Calculated properties

ωB97X-D3(BJ) run on gaseous W(O)Et4, name: tetraethyloxotungsten finished: W–O interatomic distance = 1.690 Å, shortest distance from the central tungsten atom to a ligand carbon atom = 2.121 Å, longest W(center)–C(ligand) distance = 2.199 Å, min ∠C-W-C = 75 degrees, largest ∠C–W–C = 146 degrees, narrowest C–W–O angle = 92 degrees
HSE06 ΔSCF on r²SCAN geometries run on amorphous In-Ga-Zn oxide (In:Ga:Zn = 4:2:3), O atom (neighbours In at 2.04 Å (which has 5 O), In at 2.07 Å (5 O), In at 2.13 Å (5 O); 3.8 Å from the defect) at an O vacancy with one H 2.2 Å away (charge -1; as H on metal; the missing O was bonded to 1 In, 1 Ga and 2 Zn; the metals nearest to the vacant site are Zn at 1.4 Å, Ga at 1.5 Å, Zn at 2.0 Å, In at 2.4 Å and Zn at 3.4 Å) (remark: not checked against measurements; a learned potential made the glass; it may ionize in a larger cell; metals trap two of the electrons, and in HSE06 such forms are almost never as stable as charge +1; without the cell's charged background, about 0.2 eV higher per unit of positive charge) finished: O 1s binding energy relative to the average for oxygen in the defect-free film = -0.26 eV